Computed values

Formula  Space group  Theory  Remark  Result
ordered PtCd0.5Zn0.5  P4/mmm  r2SCAN with spin–orbit coupling  The undoped crystal's own electrons and holes change the coefficient by 10 μV/K or more up to 10²¹ per cm³ at 300 K, up to 10²¹ at 600 K and up to 10²¹ at 900 K, and the second set's often at heavier doping and lower temperature too. Those values hang on the overlap, and on giving electrons and holes the same relaxation time  Seebeck coefficient S of the undoped material at room temperature 0 μV K⁻¹; Seebeck coefficient S of the undoped material at 600 K 0 μV K⁻¹; Seebeck coefficient S of the undoped material at 900 K 0 μV K⁻¹
Ca3HfZr2N6 (calcium hafnium zirconium nitride)  C2/m  HSE06 with spin–orbit coupling  -  Seebeck coefficient along the maximum-conductivity direction at zero doping and T = 900 K -226 μV K⁻¹; intrinsic Seebeck coefficient along the second most conductive axis at 900 K -222 μV K⁻¹; thermoelectric power of the undoped crystal along its least conducting principal axis at 900 K -512 μV K⁻¹
chalcopyrite cadmium germanium diarsenide  -  HSE06 with spin–orbit coupling  -  Seebeck coefficient S of the undoped material at room temperature -569 μV K⁻¹; Seebeck coefficient S of the undoped material at 600 K -325 μV K⁻¹; Seebeck coefficient S of the undoped material at 900 K -220 μV K⁻¹
indium monobismuthide  P4/nmm  HSE06 with spin–orbit coupling  -  Seebeck coefficient S of the undoped material at room temperature 35 μV K⁻¹; Seebeck coefficient S of the undoped material at 600 K 44 μV K⁻¹; Seebeck coefficient S of the undoped material at 900 K 43 μV K⁻¹
antimony(III) selenide  Fdd2  HSE06 with spin–orbit coupling  -  thermopower S (undoped, a direction, 300 K) -159 μV K⁻¹; thermopower S (undoped, a direction, 600 K) -110 μV K⁻¹; thermopower S (undoped, a direction, 900 K) -123 μV K⁻¹; thermopower S (undoped, b direction, 300 K) -58 μV K⁻¹; thermopower S (undoped, b direction, 600 K) -33 μV K⁻¹; thermopower S (undoped, b direction, 900 K) -34 μV K⁻¹
Sr2AuAs (strontium gold arsenide)  Fm-3m  r2SCAN with spin–orbit coupling  The undoped crystal's own electrons and holes change the coefficient by 10 μV/K or more up to 10¹⁸ per cm³ at 600 K and up to 10¹⁹ at 900 K, and the second set's often at heavier doping and lower temperature too. Those values hang on the gap, and on giving electrons and holes the same relaxation time. r2SCAN usually makes a gap too narrow. HSE06 gives these bands a gap of 0.72 eV  Seebeck coefficient S of the undoped material at 600 K -112 μV K⁻¹; Seebeck coefficient S of the undoped material at 900 K -69 μV K⁻¹
LiCaSb (lithium calcium antimonide)  Pnma  r2SCAN with spin–orbit coupling  The undoped crystal's own electrons and holes change the coefficient by 10 μV/K or more up to 10¹⁸ per cm³ at 900 K, and the second set's often at heavier doping and lower temperature too. Those values hang on the gap, and on giving electrons and holes the same relaxation time. r2SCAN usually makes a gap too narrow. HSE06 gives these bands a gap of 1.06 eV  Seebeck coefficient S of the undoped material at 600 K 132 μV K⁻¹; Seebeck coefficient S of the undoped material at 900 K 68 μV K⁻¹
La2OTe2  Ibam  r2SCAN with spin–orbit coupling  The undoped crystal's own electrons and holes change the coefficient by 10 μV/K or more up to 10¹⁸ per cm³ at 600 K and up to 10¹⁹ at 900 K, and the second set's often at heavier doping and lower temperature too. Those values, of which some even have their sign reversed, hang on the gap, and on giving electrons and holes the same relaxation time. r2SCAN usually makes a gap too narrow. HSE06 gives these bands a gap of 0.59 eV  Seebeck coefficient S of the undoped material at room temperature -37 μV K⁻¹; Seebeck coefficient S of the undoped material at 600 K -49 μV K⁻¹; Seebeck coefficient S of the undoped material at 900 K -56 μV K⁻¹
YWN3 (yttrium tungsten nitride)  P21/m  r2SCAN with spin–orbit coupling  -  Seebeck coefficient along the maximum-conductivity direction at zero doping and T = 900 K -414 μV K⁻¹; intrinsic Seebeck coefficient along the second most conductive axis at 900 K -137 μV K⁻¹; thermoelectric power of the undoped crystal along its least conducting principal axis at 900 K -158 μV K⁻¹
BiRuTe (bismuth ruthenium telluride)  P21/c  HSE06 with spin–orbit coupling  -  Seebeck coefficient S of the undoped material at 600 K 116 μV K⁻¹; Seebeck coefficient S of the undoped material at 900 K 103 μV K⁻¹
intermetallic CaPb3  Pm-3m  HSE06 with spin–orbit coupling  -  Seebeck coefficient S of the undoped material at room temperature -13 μV K⁻¹; Seebeck coefficient S of the undoped material at 600 K -28 μV K⁻¹; Seebeck coefficient S of the undoped material at 900 K -27 μV K⁻¹
rutile platinum(IV) oxide  -  r2SCAN with spin–orbit coupling  The undoped crystal's own electrons and holes change the coefficient by 10 μV/K or more up to 10²¹ per cm³ at 300 K, up to 10²¹ at 600 K and up to 10²¹ at 900 K, and the second set's often at heavier doping and lower temperature too. Those values, of which some even have their sign reversed, hang on the overlap, and on giving electrons and holes the same relaxation time. r2SCAN can close a real gap. HSE06 gives these bands a gap of 0.74 eV  thermopower S (undoped, a direction, 300 K) -21 μV K⁻¹; thermopower S (undoped, a direction, 600 K) -36 μV K⁻¹; thermopower S (undoped, a direction, 900 K) -50 μV K⁻¹; undoped c-axis Seebeck coefficient at room temperature -50 μV K⁻¹; undoped c-axis Seebeck coefficient at 600 K -64 μV K⁻¹; undoped c-axis Seebeck coefficient at 900 K -66 μV K⁻¹
Sr2PdTiO6 (strontium palladium titanium oxide)  I4/m  r2SCAN with spin–orbit coupling  The undoped crystal's own electrons and holes change the coefficient by 10 μV/K or more up to 10¹⁸ per cm³ at 600 K and up to 10¹⁹ at 900 K, and the second set's often at heavier doping and lower temperature too. Those values, of which some even have their sign reversed, hang on the gap, and on giving electrons and holes the same relaxation time. r2SCAN usually makes a gap too narrow. HSE06 gives these bands a gap of 2.27 eV  thermopower S (undoped, a direction, 600 K) -785 μV K⁻¹; thermopower S (undoped, a direction, 900 K) -522 μV K⁻¹; undoped c-axis Seebeck coefficient at 600 K -404 μV K⁻¹; undoped c-axis Seebeck coefficient at 900 K -406 μV K⁻¹
Zr2Ni2InSb (zirconium nickel indium antimonide)  I-42d  r2SCAN with spin–orbit coupling  The undoped crystal's own electrons and holes change the coefficient by 10 μV/K or more up to 10¹⁹ per cm³ at 600 K and up to 10²⁰ at 900 K, and the second set's often at heavier doping and lower temperature too. Those values, of which some even have their sign reversed, hang on the gap, and on giving electrons and holes the same relaxation time. HSE06 gives these bands a gap of 0.58 eV  Seebeck coefficient S of the undoped material at room temperature -390 μV K⁻¹; Seebeck coefficient S of the undoped material at 600 K -246 μV K⁻¹; Seebeck coefficient S of the undoped material at 900 K -208 μV K⁻¹
ordered Hg0.5Cd0.5S  R3m  r2SCAN with spin–orbit coupling  The undoped crystal's own electrons and holes change the coefficient by 10 μV/K or more up to 10¹⁸ per cm³ at 600 K and up to 10¹⁹ at 900 K, and the second set's often at heavier doping and lower temperature too. Those values, of which some even have their sign reversed, hang on the gap, and on giving electrons and holes the same relaxation time. r2SCAN usually makes a gap too narrow. HSE06 gives these bands a gap of 1.11 eV  thermopower S (undoped, a direction, 300 K) -650 μV K⁻¹; thermopower S (undoped, a direction, 600 K) -304 μV K⁻¹; thermopower S (undoped, a direction, 900 K) -190 μV K⁻¹; undoped c-axis Seebeck coefficient at room temperature -752 μV K⁻¹; undoped c-axis Seebeck coefficient at 600 K -346 μV K⁻¹; undoped c-axis Seebeck coefficient at 900 K -219 μV K⁻¹
Ba3MgGe2 (barium magnesium germanide)  Ibam  r2SCAN with spin–orbit coupling  The undoped crystal's own electrons and holes change the coefficient by 10 μV/K or more up to 10¹⁹ per cm³ at 600 K and up to 10²⁰ at 900 K, and the second set's often at heavier doping and lower temperature too. Those values, of which some even have their sign reversed, hang on the gap, and on giving electrons and holes the same relaxation time. r2SCAN usually makes a gap too narrow. HSE06 gives these bands a gap of 0.46 eV  undoped c-axis Seebeck coefficient at room temperature -160 μV K⁻¹; undoped c-axis Seebeck coefficient at 600 K -80 μV K⁻¹; undoped c-axis Seebeck coefficient at 900 K -53 μV K⁻¹